product complex of the gas-phase ligand exchange InCp + AlCl3 → InCl + AlCpCl2, spin multiplicity 1
functional: ωB97M-V//ωB97X-D3(BJ)
remark: not checked against measurements
ΔH_298 with respect to the isolated reactants: -94.8 kJ/mol

tetragonal dihafnium silicide (I4/mcm), 0.2 at.% Hf-rich
functional: RPBE + transition-state theory with r²SCAN vibrations
remark: the same calculation in r2SCAN missed its lab check on diffusion in compounds; a lower path may exist
activation energy for net-transport (non-tracer) diffusion of whole formula units in the basal plane at 300 °C: 6.06 eV
common logarithm of the basal-plane net-transport diffusivity (not the tracer value) of whole formula units in cm²/s at 100 °C: -82.1
common logarithm of the basal-plane net-transport diffusivity (not the tracer value) of whole formula units in cm²/s at 300 °C: -53.5
common logarithm of the basal-plane net-transport diffusivity (not the tracer value) of whole formula units in cm²/s at 400 °C: -45.6

rutile titania, Mg_Ti center, charge -1, spin 1/2, about Cs symmetry, nucleus: O with 3 Ti at 1.93 to 2.01 Å, 2.76 Å from the atom with the most spin, mean of 2 alike
functional: hybrid DFT (HSE06)
remark: this charge is never the stable one
l = 1 component of the spin population in the atom's PAW sphere: 0.016 electrons

Ne + Mn system (two neutral atoms in free space), spin-polarized (unrestricted), lowest state found
functional: scalar-relativistic r²SCAN
Nα − Nβ at R = 0.9 Å: 1
Nα − Nβ at R = 1 Å: 3
Nα − Nβ at R = 1.1 Å: 3
Nα − Nβ at R = 1.2 Å: 3
Nα − Nβ at R = 1.3 Å: 3
Nα − Nβ at R = 1.4 Å: 5